Relaxed structures from a DFT study of P on S's site at the perfect screw dislocation in ZnS (F-43m)

They can include metastable forms and reference structures, such as a clean host or a free molecule. Learned potentials proposed many of the starting structures, and made any amorphous part.

The defect in the dipole's cell (PS287Zn288, charge +1), relaxed in r2SCAN:
576
Lattice="20.1315 -18.6379 1.9058 19.5898 18.6379 -1.9058 0 0 15.2456" pbc="T T T"
Zn 13.954 9.601 -0.699
Zn 27.184 9.756 -0.726
S 13.949 11.919 -0.661
Zn 24.977 6.645 -0.648
S 24.983 8.973 -0.586
S 22.785 5.847 -0.543
Zn 18.366 6.562 -0.535
S 18.368 8.894 -0.522
Zn 20.561 9.696 -0.495
S 20.546 12.025 -0.356
Zn 16.103 12.778 -0.384
Zn 22.737 12.827 -0.402
S 22.679 15.154 -0.158
S 15.913 15.084 0.009
Zn 18.133 15.873 -0.025
S 1.859 -0.39 0.203
Zn 4.043 0.417 0.235
Zn 37.163 0.351 0.295
S 29.638 -3.441 0.378
Zn 11.913 -2.742 0.39
S 34.97 -0.458 0.403
S 8.46 -0.35 0.412
S 4.021 2.743 0.451
Zn 6.212 3.524 0.614
Zn 29.632 -5.798 0.723
Zn 30.54 0.407 0.748
Zn 32.737 3.473 0.668
S 6.215 5.854 0.653
S 32.717 5.803 0.804
S 30.519 2.722 0.854
Zn 8.423 6.581 0.87
Zn 10.621 9.628 0.915
Zn 28.296 6.63 1.044
Zn 9.792 -5.754 1.14
S 10.653 2.674 1.051
S 12.857 5.765 1.097
Zn 10.629 0.347 1.15
Zn 12.866 3.429 1.247
S 26.09 5.875 1.246
S 15.059 8.867 1.234
S 28.292 8.96 1.152
S 7.59 -6.549 1.329
Zn 26.082 3.553 1.278
Zn 15.06 6.535 1.268
Zn 23.869 9.736 1.337
S 9.802 -3.424 1.37
Zn 31.716 -2.797 1.437
S 28.288 -0.188 1.36
S 17.29 2.67 1.421
S 23.896 2.757 1.432
S 19.479 5.804 1.377
Zn 21.671 6.606 1.367
S 21.674 8.936 1.402
Zn 17.253 9.664 1.376
Zn 28.049 -2.415 1.534
S 15.126 -0.464 1.545
Zn 19.479 3.474 1.466
S 17.233 11.995 1.502
S 23.86 12.066 1.48
Zn 17.311 0.342 1.624
Zn 23.896 0.44 1.613
Zn 19.424 12.791 1.559
Zn 5.274 -2.67 1.66
S 21.731 -0.386 1.688
S 19.344 15.117 1.808
Zn 21.536 15.926 1.766
S 19.641 -3.519 2.016
Zn 21.808 -2.704 2.008
S 26.16 -3.467 2.076
Zn 15.25 -2.768 2.051
S 5.154 -0.363 2.12
Zn 0.729 0.373 2.126
S 38.254 -0.434 2.18
Zn 19.75 -15.159 2.336
S 17.518 -6.64 2.333
S 24.159 -6.569 2.331
Zn 19.705 -5.845 2.261
S 13.079 -3.556 2.3
Zn 33.806 0.32 2.349
Zn 7.327 0.443 2.32
S 17.554 -15.957 2.394
S 19.748 -12.827 2.434
Zn 21.944 -12.031 2.438
S 21.953 -9.696 2.413
Zn 17.529 -8.968 2.443
Zn 26.372 -5.817 2.434
Zn 15.335 -12.075 2.546
Zn 24.149 -8.908 2.474
S 31.622 -0.504 2.527
S 33.824 2.661 2.542
S 7.329 2.762 2.53
S 15.331 -9.746 2.584
S 30.727 -6.693 2.643
Zn 13.105 -5.868 2.552
S 28.541 -9.721 2.651
Zn 31.611 6.595 2.739
Zn 29.419 3.494 2.824
S 9.542 5.804 2.802
Zn 10.905 -8.905 2.88
Zn 9.536 3.467 2.913
S 29.406 5.823 2.918
S 11.75 8.883 2.859
S 10.902 -6.574 2.999
Zn 11.755 6.548 2.978
Zn 32.938 -5.974 3.103
Zn 13.957 9.642 3.13
Zn 27.185 9.752 3.083
S 11.798 -0.522 3.202
S 13.971 2.642 3.185
S 27.206 2.769 3.171
S 16.17 5.766 3.188
Zn 24.978 6.643 3.166
S 24.982 8.971 3.226
S 13.939 11.97 3.187
Zn 6.469 -5.783 3.267
P 32.61 -3.714 3.343
Zn 27.168 0.458 3.34
Zn 16.168 3.433 3.304
Zn 22.782 3.519 3.341
S 22.784 5.846 3.271
Zn 18.364 6.568 3.274
S 18.366 8.901 3.282
Zn 20.56 9.7 3.313
Zn 8.581 -2.62 3.43
Zn 13.977 0.301 3.402
S 20.597 2.713 3.384
S 20.547 12.031 3.446
Zn 16.122 12.767 3.411
Zn 22.739 12.832 3.404
S 6.411 -3.448 3.514
S 25.012 -0.341 3.543
S 18.441 -0.425 3.559
Zn 20.62 0.387 3.579
S 22.678 15.161 3.634
S 16.025 15.1 3.704
Zn 18.228 15.897 3.727
S 22.924 -3.486 3.94
Zn 34.74 -2.778 3.893
Zn 18.539 -2.741 3.908
Zn 25.068 -2.632 3.945
S 16.364 -3.548 3.976
S 1.858 -0.392 4.003
Zn 4.041 0.419 4.039
Zn 37.123 0.333 4.109
S 20.852 -15.931 4.23
S 20.822 -6.61 4.18
Zn 16.408 -5.869 4.236
Zn 23.01 -5.817 4.2
Zn 11.913 -2.743 4.202
S 34.909 -0.445 4.239
S 8.461 -0.35 4.223
Zn 16.437 -15.189 4.32
Zn 23.044 -15.123 4.264
S 23.058 -12.788 4.345
Zn 18.635 -12.067 4.346
S 18.638 -9.735 4.346
Zn 20.832 -8.942 4.309
S 4.023 2.745 4.258
S 16.437 -12.857 4.435
S 25.287 -9.646 4.393
S 14.218 -6.648 4.446
S 27.588 -6.48 4.371
Zn 6.214 3.532 4.421
Zn 25.257 -11.99 4.45
Zn 14.221 -8.973 4.503
Zn 27.499 -8.855 4.528
S 30.742 -3.564 4.465
Zn 30.569 0.302 4.533
Zn 32.721 3.455 4.478
S 6.224 5.864 4.463
Zn 29.896 -5.824 4.596
S 32.712 5.789 4.617
S 30.519 2.652 4.679
Zn 8.433 6.599 4.674
S 12.012 -9.712 4.754
Zn 28.298 6.626 4.849
Zn 10.665 9.628 4.761
S 10.654 2.676 4.863
S 12.858 5.768 4.916
Zn 9.791 -5.756 4.951
Zn 10.63 0.348 4.962
S 15.071 8.865 5.043
S 28.291 8.956 4.96
S 7.59 -6.552 5.14
Zn 12.866 3.431 5.06
Zn 26.087 3.544 5.084
S 26.092 5.866 5.055
Zn 15.063 6.533 5.078
Zn 23.867 9.74 5.147
S 9.802 -3.425 5.18
S 28.366 -0.448 5.187
S 17.289 2.673 5.23
S 23.9 2.75 5.249
S 19.477 5.809 5.185
Zn 21.669 6.611 5.178
S 21.672 8.942 5.212
Zn 17.262 9.668 5.186
Zn 19.477 3.478 5.276
S 17.25 12.003 5.305
S 23.857 12.071 5.289
S 15.125 -0.464 5.356
Zn 17.31 0.344 5.434
Zn 19.441 12.802 5.365
Zn 5.275 -2.666 5.464
S 21.744 -0.387 5.506
Zn 23.913 0.432 5.457
S 19.376 15.131 5.601
Zn 21.565 15.936 5.57
S 19.658 -3.516 5.834
Zn 21.832 -2.705 5.834
S 26.198 -3.493 5.861
Zn 15.249 -2.767 5.863
S 5.156 -0.358 5.926
Zn 0.749 0.384 5.929
S 38.278 -0.42 5.974
Zn 19.738 -15.167 6.145
S 17.521 -6.639 6.144
S 24.143 -6.581 6.123
Zn 19.709 -5.843 6.074
S 13.079 -3.556 6.112
Zn 7.329 0.448 6.128
S 17.54 -15.967 6.206
S 19.744 -12.833 6.243
Zn 21.94 -12.037 6.246
S 21.948 -9.702 6.22
Zn 26.346 -5.839 6.211
Zn 28.206 -2.522 6.172
Zn 33.862 0.362 6.197
Zn 17.528 -8.968 6.253
Zn 24.143 -8.919 6.276
S 7.331 2.768 6.338
Zn 15.329 -12.079 6.356
S 15.33 -9.749 6.395
Zn 13.104 -5.869 6.363
S 33.83 2.691 6.369
S 28.573 -9.695 6.464
Zn 31.358 -2.619 6.453
S 31.622 -0.337 6.497
Zn 31.611 6.599 6.547
S 30.842 -6.675 6.572
Zn 29.426 3.492 6.617
S 9.544 5.813 6.612
Zn 10.904 -8.907 6.689
Zn 9.537 3.475 6.723
S 29.407 5.824 6.723
S 11.769 8.884 6.699
S 10.901 -6.575 6.81
Zn 11.758 6.547 6.802
Zn 13.982 9.613 6.948
Zn 27.183 9.753 6.891
Zn 33.015 -5.941 7.035
S 11.797 -0.522 7.013
S 13.971 2.642 6.997
S 27.224 2.738 6.959
S 16.172 5.765 6.998
Zn 24.977 6.643 6.971
S 24.98 8.972 7.035
S 14.002 11.944 7.031
Zn 6.468 -5.781 7.076
Zn 27.235 0.432 7.126
Zn 16.168 3.432 7.114
Zn 22.779 3.523 7.148
S 22.782 5.85 7.079
Zn 18.364 6.57 7.084
S 18.368 8.904 7.094
Zn 20.561 9.706 7.125
Zn 8.579 -2.618 7.24
Zn 13.976 0.302 7.212
S 20.595 2.715 7.192
Zn 16.183 12.763 7.238
Zn 22.741 12.838 7.217
S 6.409 -3.445 7.321
S 20.548 12.038 7.26
S 18.44 -0.424 7.368
S 25.062 -0.375 7.353
Zn 20.618 0.39 7.388
S 22.685 15.167 7.449
S 33.055 -3.601 7.586
Zn 35.225 -2.734 7.587
S 16.157 15.089 7.56
Zn 18.329 15.91 7.557
Zn 18.542 -2.74 7.717
S 16.367 -3.547 7.786
S 22.971 -3.484 7.762
S 29.539 -3.445 7.829
Zn 25.146 -2.686 7.798
S 1.872 -0.382 7.809
Zn 4.054 0.426 7.849
Zn 37.205 0.373 7.919
S 20.856 -15.925 8.037
S 20.832 -6.604 7.989
Zn 16.409 -5.868 8.046
Zn 23.023 -5.815 8.012
Zn 11.91 -2.743 8.012
S 35.008 -0.434 8.038
S 8.461 -0.347 8.032
Zn 16.447 -15.174 8.131
Zn 23.049 -15.125 8.073
Zn 20.837 -8.937 8.118
S 4.03 2.752 8.069
S 16.441 -12.844 8.246
S 23.051 -12.793 8.155
Zn 18.641 -12.059 8.155
S 18.643 -9.728 8.155
S 25.255 -9.675 8.202
S 27.443 -6.576 8.169
Zn 6.222 3.537 8.234
Zn 25.248 -12.011 8.262
Zn 14.221 -8.971 8.313
Zn 27.461 -8.923 8.343
S 14.22 -6.646 8.256
Zn 29.634 -5.815 8.311
Zn 32.74 3.498 8.303
S 6.232 5.868 8.275
S 32.721 5.823 8.433
Zn 30.521 0.464 8.456
S 30.522 2.766 8.527
Zn 8.442 6.609 8.489
Zn 10.646 9.726 8.542
S 12.013 -9.709 8.563
S 10.654 2.678 8.672
S 12.862 5.765 8.733
Zn 28.296 6.628 8.654
Zn 9.789 -5.755 8.762
Zn 10.629 0.35 8.771
S 28.291 8.959 8.768
Zn 12.867 3.428 8.874
Zn 26.091 3.532 8.873
S 26.094 5.858 8.853
Zn 15.069 6.523 8.894
S 15.08 8.854 8.865
S 7.587 -6.55 8.95
S 9.798 -3.424 8.992
S 17.288 2.671 9.039
S 23.902 2.743 9.045
S 19.476 5.81 8.996
Zn 21.667 6.614 8.987
S 21.67 8.945 9.024
Zn 17.27 9.657 9.007
Zn 23.865 9.744 8.956
S 28.366 -0.328 9.064
Zn 19.475 3.48 9.084
S 17.266 11.989 9.14
S 23.853 12.075 9.104
S 15.123 -0.465 9.165
Zn 17.307 0.343 9.242
Zn 23.923 0.422 9.238
Zn 19.452 12.8 9.19
Zn 5.282 -2.662 9.277
S 21.747 -0.387 9.306
S 19.408 15.127 9.447
Zn 21.589 15.938 9.398
Zn 32.299 -2.567 9.497
S 19.664 -3.513 9.64
Zn 21.84 -2.705 9.636
S 26.344 -3.44 9.729
Zn 15.247 -2.768 9.671
S 5.161 -0.355 9.739
Zn 0.781 0.399 9.744
Zn 28.534 -2.588 9.77
S 38.317 -0.41 9.791
S 24.146 -6.565 9.942
Zn 19.713 -5.839 9.881
S 13.076 -3.556 9.922
Zn 7.333 0.45 9.941
S 17.564 -15.94 10.016
Zn 19.761 -15.147 9.957
S 21.952 -9.691 10.032
S 17.525 -6.633 9.954
Zn 26.34 -5.781 10.045
Zn 33.911 0.381 9.993
S 19.752 -12.817 10.055
Zn 21.948 -12.025 10.058
Zn 17.534 -8.961 10.063
Zn 24.148 -8.904 10.091
Zn 15.34 -12.062 10.168
S 15.335 -9.736 10.206
Zn 13.105 -5.868 10.174
S 31.709 -0.455 10.202
S 33.849 2.697 10.175
S 7.334 2.769 10.151
S 28.576 -9.685 10.276
S 30.78 -6.555 10.289
S 9.545 5.815 10.424
Zn 31.613 6.612 10.365
Zn 10.904 -8.905 10.499
Zn 9.54 3.477 10.534
Zn 29.391 3.544 10.454
S 29.401 5.862 10.546
S 11.747 8.915 10.48
S 10.901 -6.573 10.62
Zn 11.751 6.573 10.601
Zn 27.184 9.755 10.7
Zn 32.998 -5.93 10.807
S 11.796 -0.522 10.824
S 13.973 2.638 10.809
S 27.198 2.782 10.781
S 16.177 5.756 10.812
Zn 24.977 6.646 10.769
S 24.981 8.974 10.84
Zn 13.966 9.617 10.754
S 13.971 11.942 10.819
Zn 6.465 -5.779 10.889
Zn 27.188 0.47 10.945
Zn 16.171 3.425 10.928
Zn 22.779 3.519 10.946
S 22.784 5.847 10.884
Zn 18.367 6.565 10.901
S 18.371 8.898 10.916
Zn 20.562 9.703 10.943
Zn 13.976 0.298 11.024
S 20.594 2.715 10.998
Zn 22.737 12.836 11.038
S 6.403 -3.444 11.139
Zn 8.574 -2.618 11.055
S 20.546 12.034 11.088
Zn 16.154 12.752 11.052
S 18.437 -0.424 11.175
S 25.031 -0.358 11.161
Zn 20.615 0.389 11.185
S 33.099 -3.629 11.298
S 22.675 15.162 11.288
Zn 35.248 -2.756 11.422
S 16.149 15.073 11.397
Zn 18.316 15.901 11.388
Zn 18.536 -2.74 11.518
S 16.363 -3.546 11.594
S 22.975 -3.477 11.562
Zn 25.154 -2.668 11.57
S 1.881 -0.38 11.63
Zn 4.061 0.428 11.665
Zn 37.211 0.367 11.731
S 20.827 -6.602 11.802
Zn 23.014 -5.807 11.823
S 29.724 -3.408 11.808
Zn 11.91 -2.743 11.823
S 35.02 -0.448 11.838
S 8.458 -0.347 11.846
S 20.87 -15.913 11.85
Zn 16.467 -15.164 11.946
Zn 23.061 -15.116 11.885
Zn 20.837 -8.934 11.93
Zn 16.412 -5.867 11.857
S 4.033 2.753 11.882
S 23.058 -12.785 11.966
Zn 18.646 -12.054 11.968
S 18.643 -9.724 11.967
S 25.262 -9.664 12.013
S 27.468 -6.55 11.979
Zn 6.223 3.536 12.047
S 16.446 -12.837 12.058
Zn 25.256 -12.001 12.072
Zn 14.225 -8.966 12.126
S 14.221 -6.642 12.067
Zn 32.739 3.481 12.113
S 6.229 5.866 12.087
Zn 27.466 -8.898 12.152
Zn 29.667 -5.759 12.152
S 32.718 5.809 12.242
Zn 30.486 0.416 12.268
S 30.521 2.723 12.303
Zn 8.438 6.604 12.301
S 12.014 -9.698 12.377
Zn 10.64 9.71 12.353
S 10.653 2.676 12.484
S 12.857 5.765 12.529
Zn 28.289 6.65 12.476
Zn 9.79 -5.754 12.572
Zn 10.628 0.348 12.583
S 28.289 8.976 12.584
Zn 12.865 3.428 12.68
Zn 26.064 3.574 12.68
S 26.083 5.891 12.667
Zn 15.065 6.517 12.701
S 15.074 8.845 12.663
S 7.588 -6.549 12.76
S 9.799 -3.423 12.803
S 19.481 5.804 12.811
Zn 21.673 6.607 12.798
S 21.676 8.937 12.836
Zn 17.259 9.659 12.821
Zn 23.871 9.735 12.769
S 28.313 -0.325 12.857
S 17.291 2.67 12.855
S 23.889 2.754 12.857
Zn 19.48 3.474 12.897
S 23.859 12.066 12.915
Zn 31.77 -2.714 13.017
S 15.125 -0.465 12.977
Zn 23.894 0.433 13.038
S 17.239 11.99 12.962
Zn 19.425 12.798 13.007
Zn 5.272 -2.666 13.1
S 21.726 -0.386 13.113
Zn 17.31 0.342 13.054
Zn 21.536 15.926 13.23
S 19.344 15.12 13.304
S 19.647 -3.518 13.444
Zn 21.816 -2.704 13.421
S 26.264 -3.455 13.541
Zn 15.248 -2.768 13.483
Zn 28.409 -2.609 13.484
S 5.155 -0.359 13.557
S 38.306 -0.417 13.611
Zn 0.77 0.392 13.56
Zn 19.711 -5.843 13.697
S 13.077 -3.554 13.733
S 17.568 -15.945 13.829
Zn 19.764 -15.149 13.77
S 21.947 -9.695 13.844
S 17.523 -6.636 13.768
S 24.133 -6.572 13.752
Zn 26.326 -5.8 13.845
Zn 33.867 0.327 13.783
Zn 7.328 0.445 13.756
S 19.752 -12.819 13.867
Zn 21.947 -12.028 13.869
Zn 17.532 -8.964 13.877
Zn 24.142 -8.91 13.901
Zn 15.337 -12.069 13.982
S 15.334 -9.741 14.018
Zn 13.106 -5.866 13.985
S 31.668 -0.5 13.98
S 33.836 2.664 13.978
S 7.329 2.764 13.965
S 28.568 -9.693 14.083
S 30.764 -6.58 14.109
Zn 29.401 3.53 14.246
S 9.537 5.805 14.236
Zn 31.613 6.607 14.174
Zn 10.905 -8.899 14.313
Zn 9.535 3.469 14.347
S 29.403 5.853 14.349
S 11.742 8.88 14.28
S 10.902 -6.568 14.432
Zn 11.748 6.547 14.406
Zn 32.972 -5.899 14.595
S 11.797 -0.522 14.636
S 13.972 2.641 14.618
S 27.184 2.829 14.576
S 16.172 5.762 14.627
Zn 6.468 -5.783 14.701
Zn 27.137 0.536 14.7
Zn 16.17 3.429 14.74
S 32.945 -3.584 14.837
Zn 13.977 0.3 14.836
S 20.596 2.712 14.816
Zn 22.78 3.521 14.766
Zn 8.579 -2.62 14.866
S 6.409 -3.448 14.951
S 18.436 -0.425 14.99
S 25.004 -0.347 14.962
Zn 20.614 0.387 15.004
Zn 35.1 -2.774 15.192
Zn 18.536 -2.741 15.332
Zn 25.044 -2.661 15.344
S 16.362 -3.548 15.407
S 22.906 -3.493 15.364
S 20.827 -6.609 15.618
Zn 23.019 -5.822 15.643
S 20.865 -15.919 15.664
Zn 23.055 -15.122 15.698
Zn 20.836 -8.941 15.745
Zn 16.409 -5.868 15.669
Zn 16.45 -15.182 15.755
S 23.051 -12.791 15.779
Zn 18.64 -12.063 15.781
S 18.641 -9.731 15.781
S 25.249 -9.675 15.825
S 27.44 -6.574 15.785
S 16.441 -12.851 15.869
Zn 25.248 -12.01 15.884
Zn 14.223 -8.969 15.938
S 14.219 -6.645 15.879
Zn 27.455 -8.922 15.96
S 12.014 -9.702 16.188
